{"compound": "HfTaSi2", "space_group": "R-3m", "system": "(11-20)-oriented surface, film 5.5 angstroms in thickness", "method": "DFT (PBEsol)", "WF [eV]": 4.4}